First-principles data

PET-MAD (a learned potential, unrelaxed) run on Sb substituting for Si in plane 5 (site 4, 4 Si neighbors) at the a-Zr0.50Si0.50/Si interface, sample 2 finished: bulk-to-site segregation energy = -0.11 eV